{"compound": "clean TiN(100) surface", "system": "reaction SiMe3(NEt2) → C7H18NSi* + H* (by C-H scission, with the H going to the surface's N; SiMe3(NEt2) = (diethylamino)trimethylsilane), 1.16 nm² surface unit cell", "method": "rev-vdW-DF2//r2SCAN+rVV10", "remark": "not checked against measurements", "reaction energy (from the separated reactants to the adsorbed products) [eV]": 0.22}
{"compound": "Na atom inserted into amorphous La2Si2O7", "system": "Fermi level in the centre of the gap", "method": "PBEsol on r2SCAN geometries", "remark": "not checked against measurements; a learned potential made the glass", "most stable charge state [e]": 1}
{"compound": "polar dissociation of an isolated WCl3Br2 molecule to WCl3Br⁺ and Br⁻ by electron impact", "method": "B2GP-PLYP-D3(BJ)//ωB97X-D3(BJ)", "remark": "not checked against measurements", "thermochemical threshold energy at 0 K [eV]": 6.95}
{"compound": "one W atom on free-standing single-layer 1H-MoS2 with a lone substitutional Nb on one Mo position", "system": "transition-state structure for through-plane migration across the sheet", "method": "r2SCAN+rVV10", "remark": "the path crosses beside the opening", "distance from the sheet's mid-plane [Å]": 0.04, "Bader charge of W [e]": 1.20, "Hirshfeld moment of W [μB]": 0.02, "net spin moment [μB]": 1, "shortest W-S distance [Å]": 2.32, "shortest W-Mo distance [Å]": 2.43}
{"compound": "PH3/CoSi2(110) with mixed Co/Si termination", "method": "detailed balance with unit sticking on optB88-vdW//rev-vdW-DF2", "remark": "the same calculation in rev-vdW-DF2 missed its lab check on binding energies", "log10 of the desorption rate constant in s⁻¹ (200 °C)": 2.1, "log10 of the desorption rate constant in s⁻¹ (300 °C)": 4.5, "log10 of the desorption rate constant in s⁻¹ (400 °C)": 6.1}
{"compound": "Hf0.5Zr0.5O2 (orthorhombic) between TiN(111) contacts", "system": "Ti atom (bonded to 5 N at 2.07 to 2.14 Å; 2.2 Å from the defect's centre; 2.3 Å into the electrode from the electrode's outer plane that the polarization points away from) at an N vacancy (3.5 Å into the electrode from the electrode's outer plane that the polarization points towards) in a stack", "method": "r2SCAN ΔSCF", "remark": "atoms' shifts narrowly missed their lab check; one small model of the interface; the stack's own moments are left out", "core-level Ti 2p3/2 binding energy (from the Fermi level, calibrated to one measured line) [eV]": 454.89, "core-level Ti 2p binding-energy shift (relative to the mean line inside the electrode without the defect) [eV]": -0.22}
{"compound": "gaseous Ru(cymene)", "system": "cymene: p-cymene", "method": "PW6B95-D3(BJ)//ωB97X-V", "remark": "the singlet is spin-contaminated, so the true gap may be twice this", "energy of the singlet relative to the triplet [kJ/mol]": 28.9}
{"compound": "V-substituted orthorhombic Pca2_1 ZrO2 (V on 12.5% of cation sites) compensated by vacancies on 3.12% of cation sites", "system": "zero external stress, one Zr27V4O64 SQS supercell, one domain, index 1 for the long axis and 3 for the polar axis, pointing along P relative to fluorite", "method": "LDA", "remark": "not checked against measurements", "piezoelectric constant d33,f of a clamped film (along c) [pm/V]": -5.34}